According to TASK, O interstitial near the amorphous ZrO2/amorphous Al2O3 interface (4.9 Å into the amorphous Al2O3 from interface 1, bonded to 2 Al + 1 O at charge +2, bonded to 4 Al at charge -2) (remark: one site in one model; a metastable level in HSE06; includes a wider rearrangement of the stack; not converged with the cell's size; the same calculation in HSE06 missed its lab check) has a thermodynamic transition level ε(0/-1) relative to the valence band maximum of amorphous ZrO2 of 1.27 eV and a thermodynamic transition level ε(-1/-2) relative to the valence band maximum of amorphous ZrO2 of 1.08 eV.